DFT results

1. the gas-phase dissociative ionization e⁻ + ZnCl2(NHMe2) → ZnCl(NHMe2) + Cl⁺ + 2 e⁻: PBE0-D3(BJ)//ωB97X-D3(BJ) (remark: not checked against measurements) thermochemical threshold E_th(0 K) 17.59 eV
2. wurtzite Al0.75Sc0.25N containing 8.33 at.% gallium relative to total cations, (0001) film, +2% biaxial strain, one Al32Sc12Ga4N48 SQS, lowest-barrier unconstrained switching path found, 48 f.u.: r2SCAN+rVV10 volume per cation site (TS) 23.03 Å^3, c/a at the transition state 1.496, calculated band gap (at the transition state) 3.1 eV
3. reaction RhCp(CO)2* → Rh(cyclo[CCHCHCHCH])(CO)2* + H* on Rh(111) precovered with 5.7 CO per nm², simulation cell of 1.57 nm² in the surface plane: rev-vdW-DF2 (remark: the barrier may be too high, as the path starts above the reactants' lowest state) length of the breaking C-H bond in the transition state 1.63 Å, imaginary frequency of the transition state (magnitude, rigid slab) 686 cm⁻¹, Bader charge on the adsorbate in the transition state (net) -0.15 e, zero-point energy correction to the forward activation energy -0.24 eV
4. zinc-blende boron nitride, chromium in an interstitial position: r2SCAN with HSE06 band edges (remark: a lower state may be missing; less sure for a partly filled d or f shell; the host's gap may be too narrow) ε(+1/0) − E_v 3.04 eV, donor ionization energy (+1/0) 2.75 eV
5. pristine RuAl(110), intact adsorbed MeSH, adsorbed at an areal density of 1.00/nm²: r2SCAN on r2SCAN+rVV10 geometries (remark: at best metastable, as a reacted form is lower) work function Φ of the adsorbate/substrate system 3.88 eV
6. amorphous Al2O3, one Ne atom, at one cell's lowest site, centred 2.49 Å from the nearest atom of the undisturbed glass, closest contact Ne to Al 2.62 Å: r2SCAN+rVV10 (remark: not checked against measurements; a learned potential made the glass) solution energy E_sol (gas-phase reference, negative = bound) 0.07 eV, ZPE correction to E_sol 0.03 eV
7. melt-quenched amorphous InGaZnO4 (quench rate 270 K/ps), O atom (bonded to 1 Ga and 2 Zn; to 1 Ga and 3 Zn without the defect; 2.46 Å from the defect) at an O vacancy (charge 0; the missing O was bonded to 1 In and 2 Ga; nearest metals Ga at 1.7 Å, In at 2.0 Å, Ga at 2.1 Å, Ga at 3.0 Å and Zn at 3.3 Å): r2SCAN (remark: not checked against measurements; a learned potential made the glass; with the core hole its sign may differ) initial-state O 1s core-level shift (CLS) from the mean O binding energy in the defect-free film -0.35 eV, ΔE_B(O 1s, initial state) with respect to the same site in the defect-free cell -0.26 eV
8. Al/Co-terminated CoAl(110) with one Co atom 2.1 Å below the surface replaced by Si: r2SCAN+rVV10 on rescaled rev-vdW-DF2 geometries (remark: the same calculation in rev-vdW-DF2 missed its lab check on pure metals; the slab may have a lower magnetic state; metastable, as a structure with a displaced host atom lies lower) E_f(Si_Co) vs. solid Si and FM bulk Co 1.22 eV, E_seg (vs. equivalent site 4.1 Å deep, negative when this site is preferred) -1.00 eV
9. amorphous oxide of In and Ga in the atomic ratio 1:1, O vacancy (charge +1; the missing O was bonded to 2 In and 1 Ga; nearest metals In at 1.9 Å, In at 2.0 Å, Ga at 2.3 Å, Ga at 3.6 Å and Ga at 3.6 Å): LAK on r2SCAN geometries (remark: not checked against measurements; a learned potential made the glass; this form is never the stable one in HSE06) second-moment width √M_2 of the full In, Ga and H ESR hyperfine envelope 365.1 mT, second-moment width √M_2 of the full In, Ga and H ESR hyperfine envelope omitting the nucleus with the largest share of M_2 92.5 mT, unpaired-spin participation ratio relative to the cell size (about 180 atoms) 0.046
10. Mn diffusion along the coincidence interface of Cu(111) with Si-terminated 3C-SiC(111), 13:9 lattice match, 13.9° rotation, strains of -1.4% and -1.4% in SiC: PBEsol (remark: the same calculation in r2SCAN missed its lab check; an idealized interface) substitutional manganese energy relative to the most stable manganese state there 0.00 eV, energy of the Mn–vacancy complex on Cu sites above the most stable Mn configuration there 1.08 eV
11. pristine Ru(0001), C atom (bonded to 2 O and C) of intact adsorbed acetic acid, adsorbed at an areal density of 0.99/nm²: r2SCAN+rVV10 shortest C–O bond length 1.24 Å, maximum C–O bond length 1.31 Å, interatomic distance between bonded C atoms 1.49 Å, height above the topmost non-hydrogen atom of the adsorbate-free surface 3.1 Å
12. β-Si3N4(0001) (NH2: 6.0 nm⁻², NH: 6.0 nm⁻²), band of the C-H stretch of CH2 bonded to C and N (the lower in wavenumber of 2 such; 4 modes per cell) at the reacting site after the step N-H* + Hf(NEtMe)4 → N-Hf(NEtMe)3* + HNEtMe, lateral cell size 1.5 nm²: PBEsol (remark: not checked against measurements; the product may have lower forms) IR intensity per cell from the dynamic dipole normal to the surface 22 km/mol